Computed values

GeSi2N4 (space group P21/m), (010) surface, 5.9 Å film; PBEsol+D3 (remark: doubtful: it includes the strain energy of another functional's geometry); γ_surf 2.78 J m-2
CsRbI2, (11-20) film, about 11 Å thick ({110} on the underlying cubic axes); HSE06 hybrid DFT; calculated minimum direct band gap 4.363 eV
ordered Ge0.25Si0.75 (space group C2/m), (0 0 1) face, 20.0 Å film with H-terminated surfaces; HSE06@PBE; calculated minimum direct band gap 1.637 eV
In2AlP3 (space group P3m1), neutral P vacancy (next to 3 Al and 1 In), 24-atom cell; DFT (PBE); average outward displacement of the defect's nearest neighbors -0.085 Å; maximum displacement of a host atom from its unrelaxed position 0.744 Å
Al2O3 (alumina) (space group Pbcn), (1 0 0) face, 14.2-Å-thick slab; DFT (PBE); calculated minimum direct band gap 4.060 eV [expt.: bulk Al2O3 (sapphire, R-3c): band gap = 9.0 eV (300 K)]
SnSi5Ge6 (space group P3m1), neutral Ge vacancy (site 5 of 6), 36-atom host supercell; rSCAN (remark: doubtful); net spin magnetisation per cell 0.229 μ_B; maximum local spin moment 0.015 μ_B
beta-lithium aluminide, (1 1 0) face, 6.7-Å-thick slab; DFT-LDA (remark: doubtful: it includes the strain energy of another functional's geometry); γ_surf 0.86 J m-2
zinc-blende FeN (space group F-43m), (110) surface, 7.4 Å film; DFT-LDA (remark: doubtful); average DOS within approximately ±0.2 eV of the Fermi level 0.537 states/eV per atom
CoNiAl2 (space group P4/mmm), (110) surface, 4.0 Å film; DFT (PBEsol); average nearest-neighbor distance ⟨dNN⟩ 2.455 Å; film thickness measured between the outermost atomic centers 2.172 Å; shortest interatomic distance d_min 2.452 Å
LiPdAgIn (space group F-43m), (1 1 0) face, 4.5-Å-thick slab; DFT (PBEsol); average DOS within approximately ±0.2 eV of the Fermi level 0.311 states/eV per atom
β-Sn3N4 (space group P63/m), (0001) surface, 3.5 Å film; r2SCAN meta-GGA; CBM depth below vacuum 4.73 eV
zincblende Si0.5Ge0.5, Ge-site Bi, sublattice concentration 1/16; DFT (PBEsol) (remark: doubtful); net spin magnetisation per cell 0.311 μ_B; maximum local spin moment 0.007 μ_B